Within HISS, interstitial C near the interface of amorphous Al2O3 on amorphous InGaZn4O7 (2.0 Å into the amorphous Al2O3 from interface 2, bonded to 1 Al + 2 O at charge +2, bonded to 2 Al + 1 O at charge 0, Fermi level at the VBM of amorphous InGaZn4O7, against graphite) (remark: one site in one model; not converged with the cell's size; not checked against measurements) is found to have a ΔH_f (q = +1) of 2.33 eV. Within rev-vdW-DF2//r2SCAN+rVV10, the reaction SiCl3* → SiCl2* + Cl* (decomposition of an adsorbed fragment; the group's Cl moves to a surface Ge atom that is bonded to its site, and its Si atom bonds to a surface Ge atom that is bonded to its site) at neighbouring atoms of two dimers in one row (Ge-SiCl3 and Ge-Cl) on (001)-(2×1) surface of Ge, clean away from the reaction site (surface supercell of 2.56 nm²) (remark: r2SCAN+rVV10 missed its lab check on barriers; a state with two lone dangling bonds may have a lower, spin-polarized form) is found to have an activation energy E_a of 0.89 eV and a reverse barrier height E_b,rev of 0.34 eV. Within RPBE on r2SCAN geometries, Zn migration by the interstitial mechanism in Ta2AlC (P63/mmc) (remark: not checked against measurements) is found to have an in-plane migration barrier, (001) plane of 0.44 eV, an upper-bound activation energy for migration in three dimensions of 8.34 eV and a formation energy of the highest transition state for Zn migration, referenced to bulk Zn of 2.03 eV. Within r2SCAN molecular dynamics, the recoil ejection of Br from the surface of aminated monoclinic HfO2(001), with 3.8 bridging NH2 and 3.8 bridging OH per nm², then modified (NH2 replaced by Br: 2.8 per nm²) (1.06 nm² slab at 0 K, Br launched at 5.984 eV along the outward normal from 0.15 Å below the top atom, 2 bonds to substrate Hf, single run) is found to have a force pulling the Br atom back toward the surface at 14.8 fs of 1.55 eV/Å, a force pulling the Br atom back toward the surface at 28.3 fs of 1.52 eV/Å, a force pulling the Br atom back toward the surface at 43.3 fs of 1.31 eV/Å, a force pulling the Br atom back toward the surface at 61.3 fs of 1.01 eV/Å, a force pulling the Br atom back toward the surface at 79.3 fs of 0.83 eV/Å and a force pulling the Br atom back toward the surface at 98.8 fs of 0.67 eV/Å.